When the (11-20) surface of HfTiNi2Si2 (R3m) (7.9 Å film) is calculated with PBEsol, the E_vac − E_VBM is 4.08 eV.
We ran PBEsol on the copper(II) tantalate(100) surface (P-1) (3.6 Å film) (remark: not the ground state) and found that its E_vac − E_VBM is 5.81 eV.
We ran rev-vdW-DF2 on a sheet of InGaSe2 (P3m1) (3 layers) (remark: doubtful) and found that its E_vac − E_VBM is 5.52 eV.
When the K1 P1 Zn1(11-20) surface (P63/mmc) (8.1 Å film) is calculated with r2SCAN, the E_vac − E_VBM is 3.88 eV.
We ran HSE12 on the As1 Cs2 Tl1(010) surface (Amm2) (11.2 Å film) and found that its E_vac − E_VBM is 2.03 eV.
When the Br2 Ca3 O4 Si1(110) surface (P-1) (8.8 Å film) is calculated with GAM, the E_vac − E_VBM is 5.71 eV.
We ran optB88-vdW on the Cd5 S3 Se2(010) surface (Cm) (8.4 Å film) and found that its E_vac − E_VBM is 5.95 eV.
We ran PBEsol on a neutral F vacancy defect (v_F) (site 1 of 3) in a sheet of F8 Ge2 Sn1 (33-atom cell) (remark: doubtful) and found that its E_vac − E_VBM is 5.49 eV.
We ran HSE06 on the (11-20) surface of CdZn2Se2Te (P3m1) (8.4 Å film) and found that its E_vac − E_VBM is 6.11 eV.
We ran HSEsol+SOC on the (100) surface of CsRbOsO4 (I-4) (6.6 Å film) and found that its E_vac − E_VBM is 4.35 eV.
When the Ba1 La1 N1 O1(11-20) surface (R3m) (9.4 Å film) is calculated with PBEsol, the E_vac − E_VBM is 2.22 eV.
When the Mg4 O5 V1(001) surface (I4/m) (8.5 Å film) is calculated with r2SCAN+D3(BJ)-ATM (remark: not the ground state), the E_vac − E_VBM is 1.84 eV.
When a two-dimensional crystal of Ge1 S4 Se4 Sn3 is calculated with r2SCAN+D3(BJ), the E_vac − E_VBM is 6.28 eV.
When the S2 Sn1 Sr1(110) surface (Pmn21) (11.7 Å film) is calculated with HSE12, the E_vac − E_VBM is 3.42 eV.
When the (11-20) surface of Ga4NP3 (P3m1) (3.7 Å film) is calculated with r2SCAN, the E_vac − E_VBM is 5.98 eV.
When a two-dimensional crystal of Se6 Sn2 Zr1 (P-31m) (1 layer) is calculated with HSE06+D3, the E_vac − E_VBM is 6.73 eV.
When the (100) surface of MgTl2SiSe4 (I-42m) (4.0 Å film) is calculated with TASK, the E_vac − E_VBM is 5.93 eV.
When the Ge3 Sn1(110) surface (I-42d) (4.2 Å film, hydrogen-capped) is calculated with HSE06, the E_vac − E_VBM is 5.22 eV.
When the Br6 Sn1 Zr1(11-20) surface (R-3) (6.8 Å film) is calculated with r2SCAN, the E_vac − E_VBM is 6.97 eV.
We ran HSE06+D3 on a sheet of TiSn3S7Se (Pm) (2 layers) (remark: doubtful) and found that its E_vac − E_VBM is 6.62 eV.
When the Ag1 F6 Fe1 K1(100) surface (C2) (11.8 Å film) is calculated with optB88-vdW, the E_vac − E_VBM is 7.13 eV.
When the (100) surface of MgTiO3 (P-1) (20.1 Å film) is calculated with HSE06, the E_vac − E_VBM is 6.54 eV.
When the potassium germanium fluoride(111) surface (Fm-3m) (14.2 Å film) is calculated with LDA, the E_vac − E_VBM is 8.24 eV.
When the Al2 P1 Sb1(110) surface (I-42d) (4.1 Å film) is calculated with BEEF-vdW, the E_vac − E_VBM is 5.77 eV.